HSE06 on r2SCAN geometries run on amorphous InGaZnO4, H atom (of a hydroxyl; nearest O at 0.972 and 2.49 Å; its O has Zn at 2.09 Å (which has 5 O), In at 2.18 Å (6 O), Zn at 2.28 Å (4 O)) at interstitial H (charge -1; as a hydroxyl; nearest metals Zn at 2.6 Å, Zn at 2.7 Å, In at 2.7 Å, Ga at 3.1 Å and Ga at 3.3 Å) (remark: such values missed their lab check, which had only other elements; a learned potential made the glass; metals trap two of the electrons, and in HSE06 such forms are almost never as stable as charge +1; includes a lasting rearrangement of the glass) finished: NQCC C_Q for ²H = 0.285 MHz, EFG asymmetry parameter η = 0.03
LAK on r2SCAN geometries run on amorphous In2O3, H atom (of a hydroxyl; nearest O at 0.967 and 2.33 Å; its O has In at 2.16 Å (which has 5 O), In at 2.33 Å (5 O), In at 2.34 Å (6 O)) at interstitial H (charge +1; as a hydroxyl; nearest metals In at 2.7 Å, In at 2.7 Å, In at 2.7 Å, In at 2.8 Å and In at 2.9 Å) (remark: such values missed their lab check, which had only other elements; a learned potential made the glass) finished: NQCC C_Q for ²H = 0.299 MHz, EFG asymmetry parameter η = 0.03
LAK on r2SCAN geometries run on amorphous oxide of In and Ga in the atomic ratio 1:5, H atom (neighbours Ga at 1.64 Å (which has 3 O), Ga at 2.03 Å (4 O); nearest O at 2.50 and 2.62 Å) at an O vacancy holding two H (charge +2; as one H on metal and a hydroxyl; the missing O was bonded to 1 In and 3 Ga; nearest metals Ga at 1.9 Å, Ga at 2.2 Å, Ga at 2.3 Å, In at 2.5 Å and Ga at 3.6 Å) (remark: such values missed their lab check, which had only other elements; a learned potential made the glass) finished: NQCC C_Q for ²H = 0.071 MHz, EFG asymmetry parameter η = 0.14
LAK on r2SCAN geometries run on amorphous In-Ga oxide (In:Ga = 3:1), H atom (neighbours In at 1.97 Å (which has 6 O), In at 2.03 Å (5 O), In at 2.08 Å (4 O); nearest O at 2.61 and 2.62 Å) at an O vacancy holding two H (charge 0; as two H on metals; the missing O was bonded to 3 In; nearest metals In at 1.9 Å, In at 2.1 Å, In at 2.1 Å, In at 3.7 Å and In at 3.7 Å) (remark: such values missed their lab check, which had only other elements; a learned potential made the glass) finished: NQCC C_Q for ²H = -0.038 MHz, EFG asymmetry parameter η = 0.23
HSE06 on r2SCAN geometries run on non-crystalline In–Ga–Zn oxide with [In]:[Ga]:[Zn] = 4:1:1, H atom (neighbours Ga at 1.72 Å (which has 4 O), In at 2.13 Å (5 O); nearest O at 2.44 and 2.61 Å) at an O vacancy holding two H (charge 0; as two H on metals; the missing O was bonded to 2 In, 1 Ga and 1 Zn; nearest metals Ga at 2.0 Å, In at 2.4 Å, Zn at 2.4 Å, In at 2.5 Å and In at 3.2 Å) (remark: such values missed their lab check, which had only other elements; a learned potential made the glass) finished: NQCC C_Q for ²H = 0.036 MHz, EFG asymmetry parameter η = 0.75